Simulation summary

1. reaction MoO2(acac)2* + H* → MoO2(acac)* + Hacac* on Mo(110), Hacac: acetylacetone (enol), acac: acetylacetonate: RPBE//rev-vdW-DF2 (remark: this method puts whole depositions too far uphill) reaction energy (each species adsorbed separately) 0.77 eV
2. decomposition step of surface-bound cyclic C(CC)CHCHC(CH2)CHCH to cyclic C(CC)CHCHC(CH)CHCH plus adsorbed H on Ru(0001): RPBE//rev-vdW-DF2 (remark: not checked against measurements) reaction energy (each species adsorbed separately) 0.07 eV
3. otherwise H-covered Si(001)-2×1, with its top three layers of Ge, reaction Cl* + H* → HCl(g) (recombinative desorption) at neighbouring atoms of two dimers in one row (Ge-Cl and Ge-H), 2.36 nm² cell: r2SCAN+rVV10 (remark: not checked against measurements) reaction energy (to the separated products) 2.38 eV, reaction energy (to the adsorbed products, before desorption) 2.42 eV, desorption energy of the gaseous product -0.04 eV
4. α-cristobalite SiO2(101) with a surface fluorine density of 4.9 nm⁻², etch step (*O)3SiF + ClF3(g) → (*O)2SiF2 + *OClF2 (ClF3 breaking the Si-O back bond), 1.63 nm² slab model: RPBE//r2SCAN+rVV10 (remark: not checked against measurements; other bonds change too) reaction energy (from the separated reactants to the product) 1.27 eV
5. (0001)-oriented GaN with an otherwise H-terminated surface and one In in place of the nearest top atom of the same kind that is not bound to the reacting site, reaction NH2* + H* → NH3(g) (recombinative desorption) at two neighbouring top atoms (Ga-NH2 and Ga-H), H coverage of 3/4 monolayer, surface supercell of 1.05 nm²: RPBE//r2SCAN+rVV10 (remark: not checked against measurements) reaction energy (to the separated products) 1.83 eV, reaction energy (to the adsorbed products, before desorption) 0.73 eV, desorption energy of the gaseous product 1.10 eV
6. otherwise H-covered 4H-SiC(0001), reaction GeH4(g) → GeH3* + H* (dissociative adsorption) at two neighbouring top atoms (bare Si and bare Si), 0.98 nm² cell: RPBE//r2SCAN+rVV10 (remark: not checked against measurements; its electronic state is in doubt; other bonds change too) reaction energy (from the separated reactants to the product) -1.15 eV
7. reaction NH* + O* → OH* + N* on Si-terminated hexagonal MoSi2(10-11): r2SCAN+rVV10//rev-vdW-DF2 (remark: not checked against measurements) reaction energy (each species adsorbed separately) 0.89 eV
8. RhCl(PF3)2* + AlI3* → Rh(PF3)2* + AlClI3* step on the (110) surface of RhAl with mixed Al/Rh termination: r2SCAN+rVV10//rev-vdW-DF2 (remark: this method puts whole depositions too far uphill) reaction energy (each species adsorbed separately) -0.51 eV
9. HCHO* → HCO* + H* on Al/Co-terminated CoAl(110): r2SCAN+rVV10//rev-vdW-DF2 (remark: not checked against measurements; the slab's lower magnetic state isn't used) reaction energy (each species adsorbed separately) -0.49 eV
10. amorphous Si3N4 with 4.3 NH2 and 4.3 NH per nm², carrying the product of N-H* + Ru(C6H6)(chd) → N-Ru(C6H6)(chd·H)*, reaction Ru(C6H6)(chd·H)* + H2 → RuH(C6H6)* + chd·H2, slab cell with a surface area of 1.16 nm²: HSE06-D3(BJ)//r2SCAN+rVV10 (remark: not checked against measurements; its edge-sharing tetrahedra may be unusually reactive; one patch of a glass that a learned potential made; other bonds change too; the precursor's own reaction is doubtful; the slab has a lower form) reaction energy (from the separated reactants to the adsorbed products) -0.50 eV, reaction energy (from the separated reactants to the separated products) 1.48 eV, desorption energy of the gaseous product 1.98 eV
11. otherwise H-covered diamond(111), reaction CH3* → CH2* + H* (decomposition of an adsorbed fragment; the group's H moves to a surface C atom that is two bonds from its site) at two neighbouring top atoms (C-CH3 and bare C), lateral cell size 0.88 nm²: HSE06-D3(BJ)//r2SCAN+rVV10 with a CCSD(T) cluster correction (remark: not checked against measurements) reaction energy -0.04 eV
12. O elimination from cyclo[CH(O)CHCHCHCHCH]* to give C6H6* and O* on the (211) facet of Ir: r2SCAN+rVV10//rev-vdW-DF2 (remark: not checked against measurements) reaction energy (each species adsorbed separately) -1.17 eV
13. vitreous Si2N2O, reaction Si-N + H2 → Si-H + H-N of one molecule with one Si-N bond, one representative 1.75 Å bond, attacked Si coordinated by 1 O and 3 N, leaving N by 3 Si at 119° and 132° to that bond: r2SCAN on r2SCAN+rVV10 geometries (remark: the same calculation in r2SCAN+rVV10 missed its lab check on reaction energies; a learned potential made the glass) reaction energy (from the free gas and the empty glass, negative if favourable) 1.80 eV
14. CH3CH(CH3)NC(CH3)N* → CH3C(CH3)NC(CH3)N* + H* on Al/Ni-terminated NiAl(110): r2SCAN+rVV10//rev-vdW-DF2 (remark: not checked against measurements) reaction energy (each species adsorbed separately) 0.52 eV
15. Langmuir–Hinshelwood step Mo(OH)* + H* → Mo* + H2O* on Si-terminated Mo3Si(110): optB88-vdW//rev-vdW-DF2 (remark: this method puts whole depositions too far uphill) reaction energy (each species adsorbed separately) 0.82 eV
16. reaction Al(CH3)2(Cp)* → Al(CH3)2* + (Cp)* on Al-terminated RuAl(100): RPBE//rev-vdW-DF2 (remark: this method puts whole depositions too far uphill) reaction energy (each species adsorbed separately) -0.16 eV
17. H-passivated Si(100)-2×1 with each dimer atom bonded to one H, reaction B2H6 → B2H5* + H* (opening one of the surface's Si-Si bonds), slab cell with a surface area of 1.18 nm²: ωB97M-V//r2SCAN+rVV10 (remark: not checked against measurements) reaction energy (from the separated reactants to the adsorbed products) 0.56 eV
18. bare tungsten(110), reaction pyrrole → C4H4N* + H* (by C-H scission), slab cell with a surface area of 1.13 nm²: RPBE//r2SCAN+rVV10 (remark: not checked against measurements) reaction energy (from the separated reactants to the adsorbed products) -1.22 eV
19. the reaction CHCO* → CHC* + O* on Cu(111): r2SCAN+rVV10//rev-vdW-DF2 (remark: not checked against measurements) reaction energy (each species adsorbed separately) 0.61 eV
20. HfO2(-111) (monoclinic, fluorinated surface, 18.3 F/nm²), ligand transfer F* + GeCl4 → Cl* + GeFCl3, which hands Cl to a top Hf atom (originally bonded to 5 F and 3 O), A = 1.31 nm² per surface cell: r2SCAN+rVV10 (remark: not checked against measurements; other bonds change too; the product has a lower form; the starting site has a lower form; the surface is metastable, as it has a lower form) reaction energy (from the separated reactants to the separated products) 1.36 eV, desorption energy of the gaseous product 1.18 eV
21. *SiCl2CH3 → *SiClCH3 + *Cl on NiSi2(111) (Si-terminated): RPBE//rev-vdW-DF2 (remark: not checked against measurements) reaction energy (each species adsorbed separately) 0.14 eV
22. Al(C2H5)3Cl* → Al(C2H5)2Cl* + C2H5* on Al/Sc-terminated Al3Sc(111): rev-vdW-DF2 (remark: this method puts whole depositions too far uphill) reaction energy (each species adsorbed separately) -0.73 eV
23. Si3H8* decomposition to SiH3SiH2* + SiH3* on an Si-terminated PtSi(011) slab with axes labelled so that b < a < c: r2SCAN+rVV10//rev-vdW-DF2 (remark: not checked against measurements) reaction energy (each species adsorbed separately) -1.86 eV
24. vitreous La2O3, reaction La-O + HF → La-F + H-O of one molecule with one La-O bond, arithmetic mean across 3 typical bonds: r2SCAN+rVV10 (remark: this method missed its lab check on reaction energies; a learned potential made the glass; the search is unsure in glasses with a metal; at some sites the attacked bond doesn't fully break) reaction energy (from the free gas and the empty glass, negative if favourable) -1.56 eV